BEEF-vdW on rescaled rev-vdW-DF2 geometries gives the Pt_Ni defect 0.1 Å beneath the Ni/Si-terminated (010) surface of NiSi (indices refer to a cell with b < a < c) (remark: the same calculation in rev-vdW-DF2 missed its lab check on pure metals) an E_sub (Pt from Pt(s), Ni to FM Ni(s)) of -0.50 eV and a segregation energy relative to the equivalent site 5.0 Å below the surface (negative if this site is favored) of -0.37 eV.

RPBE//rev-vdW-DF2 predicts that CH2CO adsorbed on the Al/Ru-terminated RuAl(110) surface (remark: the same calculation in rev-vdW-DF2 missed its lab check; some starts fell apart, so it may be short-lived) has a surface binding energy of the adsorbate, Eb (negative if bound) of -1.17 eV and an E_f [CH4(g)/H2O(g)/H2(g) reference] of 2.78 eV.

RPBE//r2SCAN+rVV10 gives the reaction O(surface) + H2S(g) → S(surface) + H2O(g) on initially bare α-Al2O3(1-102), after replacing 0.8 O per nm² by S (1.22 nm² surface cell) (remark: not checked against measurements) a mean differential reaction energy over the range from zero to this coverage of 0.61 eV.

non-spin-polarized r2SCAN+rVV10//rev-vdW-DF2 gives the reaction CHCHCHC* → CCHCHC* + H* on C54-TiSi2(131) (remark: the same calculation in rev-vdW-DF2 missed its lab check; these minima needn't be the lowest) an ETS − E_min, with min the local minimum just before the transition state of 0.544 eV and a barrier of the reverse reaction from the nearest minimum on the product side of the transition state of 0.484 eV.

r2SCAN+rVV10//rev-vdW-DF2 predicts that AlH3(N(CH3)3)* → AlH3* + N(CH3)3* on the Pt(111) surface (remark: this method puts whole depositions too far uphill) has a reaction energy at infinite separation of the adsorbed species of -3.71 eV.

LAK on r2SCAN geometries gives an O atom (bonded to 3 Ga; 2.55 Å from the defect) at an O vacancy with one H 2.6 Å away (charge -1; as H on metal; the missing O was bonded to 1 Ga and 3 Zn; the metals nearest to the vacant site are Ga at 1.5 Å, Zn at 1.7 Å, Zn at 1.8 Å, Zn at 3.0 Å and Ga at 3.3 Å) in non-crystalline In–Ga–Zn oxide with [In]:[Ga]:[Zn] = 1:3:2 (remark: such values missed their lab check; a learned potential made the glass; metals trap two of the electrons, and in HSE06 such forms are almost never as stable as charge +1) a ¹⁷O quadrupolar coupling constant C_Q of 3.71 MHz.

hybrid DFT (HSE06) gives the Ag_Zn–Li_Zn center in ZnO (charge -1, spin 1/2, about Cs symmetry, nucleus: O with 3 Zn at 1.93 to 1.97 Å and 1 Ag at 2.09 Å, 2.09 Å from the atom with the most spin) an isotropic part of the ¹⁷O hyperfine tensor of -14.8 MHz, an axial component of the ¹⁷O hyperfine tensor, (A∥ − A_iso)/2 of -16.9 MHz, a ¹⁷O NQCC of -0.88 MHz, a ηQ of 0.89, a Voronoi spin population of the atom of 0.096 electrons and a spin-up minus spin-down s occupation in the atom's PAW sphere of 0.002 electrons.

DFT (r2SCAN) gives a Ga atom (bonded to 5 O; 2.62 Å from the defect) at an O vacancy (charge +2; the missing O was bonded to 3 Ga; nearest metals Ga at 1.8 Å, Ga at 1.9 Å, Ga at 2.6 Å, Ga at 3.2 Å and Ga at 3.3 Å) in amorphous Ga-Zn-O with Ga:Zn = 5:1 (remark: not checked against measurements; a learned potential made the glass; includes a lasting rearrangement of the glass; without the cell's charged background, about 0.2 eV higher per unit of positive charge; with the core hole its sign may differ) a ΔEB(Ga 1s, initial state) with respect to the pristine-film Ga average of 0.03 eV and an initial-state gallium 1s core-electron binding energy minus that of the same atom without the defect of 0.01 eV.

ωB97M-V/SMD//B3LYP-D4 predicts that In–N bond cleavage in In(OH)2(H2O)-NHIn(OH)2(H2O) (a cluster model of InN) by OH⁻ in aqueous solution (3 more waters included explicitly, 1 mol dm⁻³ etchant, proceeds by hydrolysis) (remark: this method missed its lab check; includes the metal's uptake of water; the metal may hold too few waters; forms with a further bridge, which can be much lower, were left out) has a G_rel of the reactant complex (RC) at 25 °C, with the infinitely separated reactants set to zero of -57.3 kJ mol⁻¹, a free energy of the activated complex relative to the isolated reactants, In-N rupture and H transfer, 25 °C of 3.5 kJ mol⁻¹ and a Gibbs free energy of the product complex relative to the separated reactants at 25 °C of -67.5 kJ mol⁻¹.

DFT (r2SCAN) predicts that the F_O–Va_O center in C-type Sc2O3 (charge +1, atom: Sc with 4 O at 2.03 to 2.15 Å and 1 F at 2.27 Å, 2.0 Å from the defect) (remark: leaves out electrons in basins with no nucleus) has a ground-state Bader charge of Sc of 1.79 e and a Δq_Bader(Sc) relative to the pristine bulk of -0.28 e.

DFT (r2SCAN) gives Se solute atom in the [001]-tilt Σ5 (210) symmetric grain boundary of bcc Mo (substituting for Mo in the grain-boundary plane, one solute per 0.89 nm² of GB area) (remark: this method missed its lab check) a segregation energy relative to a substitutional site in bulk Mo (negative = favorable segregation) of -1.72 eV.

HSE06 on r2SCAN geometries gives Ni hopping between interstitial positions in hexagonal Ti2AlC (space group P6_3/mmc, No. 194) (remark: not checked against measurements; a hybrid on so coarse a k-mesh is unreliable in a metal) a migration energy in the (001) plane of 0.76 eV.

BEEF-vdW on rev-vdW-DF2 geometries gives an ordered monolayer of the amine C4H11N (R-NH2 → RNH2*, R = butyl) on bare (10-10)-oriented ruthenium surface (remark: this kind of calculation missed its lab check) a grafting density that minimizes the energy per molecule (candidates 3.49 and 4.36) of 3.49 molecules/nm².

LC-ωPBE-D3(BJ)/SMD//B3LYP-D4 gives wet-chemical oxidation of the Si-Si bond in the native-oxide-on-silicon model cluster SiH(OSiH3)2-SiH3 by aqueous H2O2 containing HCl (3 extra explicit H2O, preassociated etchant at 1 mol/L, concerted oxidation) (remark: this method missed its lab check) a G_rel of the reactant complex (RC) at 25 °C, with the infinitely separated reactants set to zero of 40.2 kJ mol⁻¹, a relative Gibbs energy of the TS referenced to separated reactants (2 Si-O bonds formed, Si-Si bond broken, O-O bond broken, 3 H transferred, 25 °C) of 131.2 kJ mol⁻¹ and a Gibbs free energy of the product complex relative to the separated reactants at 25 °C of -514.3 kJ mol⁻¹.

r2SCAN ΔSCF on r2SCAN+rVV10 geometries predicts that a C atom (in C2H5S; bonded to 2 H, C and S) of reacted EtSH (split into C2H5S (on Si) and H (on Si)) on bare Si(111) reconstructed 2×2 with adatoms and rest atoms (areal coverage of 0.65 per square nanometer) (remark: not checked against measurements; the real surface's full reconstruction is left out; other products may be lower) has a C 1s binding energy shift referenced to C bonded to 2 H, C and S in gaseous ethanethiol of -1.64 eV, an initial-state part of the C 1s shift (relative to C bonded to 2 H, C and S in gaseous EtSH) of 0.31 eV and a final-state (screening) part of the C 1s shift (relative to C bonded to 2 H, C and S in gaseous EtSH) of -1.95 eV.

HSE06 ΔSCF predicts that an O atom (bonded to 2 Al at 1.77 to 1.78 Å and 1 Hf at 2.04 Å; 3.7 Å from the defect's centre; 1.0 Å into the amorphous Al2O3 from the interface) at interstitial H (charge +1; 0.7 Å into the amorphous HfO2 from the interface) in a stack of HfO2 on Al2O3 (both amorphous) (remark: atoms' shifts narrowly missed their lab check; one small model of the interface; includes a wider rearrangement of the stack) has a ΔEB(O 1s) relative to the same atom in the defect-free system of 0.10 eV.

r2SCAN+rVV10 predicts that the band of the O-H stretch of weakly hydrogen-bonded OH bonded to Si (the lower in wavenumber of 2 such; one mode per cell) at the reacting site before the step O-HfI3* + H → O-HfI2* + HI (earlier: HfI4 binds at O-H and loses I as HI) on α-cristobalite SiO2(101) with 4.9 single silanols per nm² (1.6 nm² cell) (remark: such values missed their lab check in r2SCAN+rVV10) has an ω_harm of 3617 1/cm and an ω_harm (D in place of H) of 2635 1/cm.

DD-r2SCAN gives La on Hf's site in HfSiO4 (space group I41/amd) (net spin 1 μB at charge 0 and 0 μB at charge -1) a (0/−1) defect level above the top of the valence band of 1.21 eV and a (0/−1) defect level below the bottom of the conduction band of 7.38 eV.

r2SCAN+rVV10 gives GaMe3 adsorbed on bare rutile GeO2(110) (coverage 0.93 per nm², intact) (remark: at best metastable, as a reacted form is lower in r2SCAN+rVV10) a net Bader charge of the adsorbate of 0.13 e and a vacuum level shift upon adsorption of -0.09 eV.

RPBE on rescaled r2SCAN geometries gives cleavage fracture on a (10-10) plane decorated with S_N substitutional defects in hexagonal TaN (space group P-6m2, No. 187) (WC-type lattice, S density 2.95 nm⁻² or 1 in 4 primitive plane cells, charge-neutral cell, cut between atomic layers 1.70 Å apart, exposing N on one side and Ta on the other) (remark: not checked against measurements; may be of another magnetic state) a change in the work of rigid separation from the pure host value, per sulfur atom of -2.50 eV, a rigid-block cohesive strength estimated at the separation of maximum traction in r2SCAN of 50.8 GPa and a relative change in cohesive strength vs. the pure crystal (estimated at the r2SCAN peak-stress separation) of -8.3 %.

hybrid DFT (HSE06) gives the Te_P–Va_Ga center in GaP (energetically preferred configuration in each charge state) (remark: not checked against measurements) an E_f(strained) − E_f(unstrained) for q = -1 at EF = E_VBM, hydrostatic ΔV/V0 = -1.5% of 0 meV, an E_f(strained) − E_f(unstrained) for q = -1 at EF = E_VBM, hydrostatic ΔV/V0 = +1.5% of -16 meV, a ΔEf at +2% biaxial strain in the (001) plane, lowest-energy defect orientation, q = -1, EF = E_VBM of -200 meV, a formation enthalpy change of the defect in charge state -1 with uniaxial loading along [110] to -1% strain, preferred orientation, Fermi energy at the valence-band edge of -95 meV and a formation enthalpy change of the defect in charge state -1 with uniaxial loading along [110] to +1% strain, preferred orientation, Fermi energy at the valence-band edge of -72 meV.

HSE06 + transition-state theory with a kT/h prefactor gives a Ge dangling bond (backed by three Ge) near the interface of GeO2 on Ge(001) (0.9 Å into the Ge from interface 1, total charge 0, reaction: Ge-Cl + H2O → Ge-OH + HCl) (remark: one path at one site in one model; not checked against measurements) a log10 of the ZPE-corrected forward rate constant in s⁻¹ at 125 °C of 2.7 and a log10 of the ZPE-corrected forward rate constant in s⁻¹ at 400 °C of 7.1.

RPBE//rev-vdW-DF2 gives the reaction 1/3 [CuI]3(g) + 1/2 H2(g) → Cu(s) + HI(g) (remark: this method missed its lab check, putting depositions too far uphill) a ΔE_elec of reaction of 0.36 eV, a Gibbs free energy change at 200 °C for gaseous reactants and products each at 1 bar of 0.28 eV, a Gibbs free energy change at 300 °C for gaseous reactants and products each at 1 bar of 0.27 eV and a Gibbs free energy change at 400 °C for gaseous reactants and products each at 1 bar of 0.25 eV.

hybrid DFT (HSE06) gives Tc on Ti's site in rutile TiO2 (space group P42/mnm) (net spin 3 μB at charge -2 and 4 μB at charge -3) (remark: depends on the cell's size) a (−2/−3) defect level above the top of the valence band of 3.06 eV and a (−2/−3) defect level below the bottom of the conduction band of 0.36 eV.

HSE06 on r2SCAN geometries gives an O atom (bonded to 2 Ga and 1 Zn; 3.95 Å from the defect) at an O vacancy (charge 0; the missing O was bonded to 2 In and 2 Zn; nearest metals In at 1.9 Å, In at 1.9 Å, Zn at 2.2 Å, Zn at 2.3 Å and Ga at 3.4 Å) in a-InGaZnO4 (cooling rate 3 K/ps) (remark: such values missed their lab check; a learned potential made the glass) a ¹⁷O quadrupolar coupling constant C_Q of 5.15 MHz.

LAK on r2SCAN geometries gives ZnO:Bi (P6₃mc) with [Bi] = 5.9×10²⁰ cm⁻³ (1.39% of Zn sites) (neutral dopants on a regular lattice, r2SCAN cell of the dopant-free crystal, SOC off) (remark: not checked against measurements) a Fermi level position above the CBM (pristine host, same electron density, compensating jellium) of 0.836 eV.

DFT (r2SCAN) gives the Mg_Si–P_C center in 4H-SiC (4H polytype, -1 charge state, at the C site with 4 Si neighbors at 1.89 Å and the Si site with 4 C neighbors at 1.88–1.89 Å) a mean QTAIM charge q(C) of 2 atoms 2.4 Å from the centre of the defect of -2.75 e, a Bader charge of one C atom 2.5 Å from the defect center of -2.75 e, a mean QTAIM charge q(Si) of 3 atoms 2.8 Å from the centre of the defect of 2.65 e, a mean QTAIM charge q(Si) of 3 atoms 3.2 Å from the centre of the defect of 2.76 e, a mean QTAIM charge q(C) of 2 atoms 3.4 Å from the centre of the defect of -2.74 e and a mean QTAIM charge q(Si) of 3 atoms 3.7 Å from the centre of the defect of 2.73 e.

harmonic transition-state theory on RPBE//rev-vdW-DF2 predicts that the surface step MoBr4* + SiCl3* → MoBr3* + SiBrCl3* on the silicon-terminated (110) face of Mo5Si3 (remark: the path's real top is probably higher; only an estimate, as no saddle converged) has a log10 of the site-normalized forward rate constant in s⁻¹ at unit coverages, 200 °C of 7.0, a log10 of the site-normalized forward rate constant in s⁻¹ at unit coverages, 300 °C of 8.0, a log10 of the site-normalized forward rate constant in s⁻¹ at unit coverages, 400 °C of 8.7 and a log10 of the reverse rate constant in s⁻¹ at 300 °C, per site at unit coverages of 0.5.

ωB97M-V/SMD//B3LYP-D4 gives Si-O scission by HF2⁻(aq) in SiF3-OTi(OH)3 (Ti silicate cluster) (microsolvated by 3 extra waters, 1 mol/L etchant, associative route) (remark: this method missed its lab check; the metal has fewer neighbors than in many solids, so may react far more easily than its film; the metal may hold too few waters; forms with a further bridge, which can be much lower, were left out) a Gibbs energy of activation at 25 °C taken as the largest increase from the reactants or any preceding minimum of 61.7 kJ mol⁻¹ and a log10(k_Eyring/s⁻¹) per bond at 25 °C with 1 mol/L etchant of 2.0.

r2SCAN on r2SCAN+rVV10 geometries gives the reaction W-O + HF → W-F + H-O of one molecule with one W-O bond in WO3 with an amorphous structure (one representative site, d(W–O) = 1.94 Å, ∠W–O–W = 121°, attacked W bound to 6 O, leaving O to 2 W) (remark: the same calculation in r2SCAN+rVV10 missed its lab check on reaction energies; a learned potential made the glass; its cells are open ones, with large voids; the search is unsure in glasses with a metal; the attacked bond doesn't fully break) an energy of reaction from the separated gas molecule and glass, negative when energetically favored of 0.32 eV.

r2SCAN + transition-state theory predicts that interstitial H in amorphous In-Si-Zn oxide (In:Si:Zn = 3:1:2) (145-atom sample no. 5) (remark: a learned potential made the glass; the activation energy is too high, to judge by measurements on In-Ga-Zn oxides) has a log10 of the defect diffusion coefficient in cm²/s at 100 °C, with the Fermi level at the CBM and trapping at charge -1 of -17.0, a log10 of the defect diffusion coefficient in cm²/s at 200 °C, with the Fermi level at the CBM and trapping at charge -1 of -13.7, a log10 of the defect diffusion coefficient in cm²/s at 300 °C, with the Fermi level at the CBM and trapping at charge -1 of -11.5 and a log10 of the defect diffusion coefficient in cm²/s at 400 °C, with the Fermi level at the CBM and trapping at charge -1 of -10.1.

LAK on r2SCAN geometries gives a Ga atom (neighbours O at 1.82, 1.85 and 1.93 Å; nearest metal Ga at 2.61 Å; 3.27 Å from the defect) with the most spin in its sphere at an O vacancy holding one H (charge 0; as H on metal; the missing O was bonded to 3 Ga; nearest metals Ga at 1.5 Å, Ga at 2.0 Å, Ga at 3.0 Å, Ga at 3.2 Å and Ga at 3.3 Å) in glassy Ga2O3 (remark: a learned potential made the glass; this form is never the stable one in HSE06) a s-like net spin within the atom's PAW radius of 0.105 electrons, a p-electron spin moment of the atom within its PAW sphere of 0.100 electrons and a d-orbital spin population in the atom's PAW sphere of 0.014 electrons.